According to ωB97M-V/SMD//B3LYP-D4 with no outer waters, aqueous [Ba(C2H3O2)(H2O)8]⁺ (tricapped trigonal prismatic, singlet, ligand bound by 1 carboxyl O; ligand, in any protonation state: acetate) has a Wiberg bond order from Ba to the ligand's carboxyl O of 0.06, a lowest Wiberg bond order from Ba to water of 0.03 and a highest Wiberg bond order from Ba to water of 0.04.